Simulation summary

La$_{2}$GaAl$_{2}$Ge in P$\bar{6}$m2, -0.5% (0001) biaxial strain | r²SCAN | volume: 24 Å³/atom
Ca$_{6}$TiS$_{8}$ in Fm$\bar{3}$m | HSE06 | density: 2.546 g/cm³ | mean distance to the nearest neighbour: 2.658 Å | lattice constant a: 11.24 Å | mean distance from the Ti site to its 6 nearest neighbours: 2.483 Å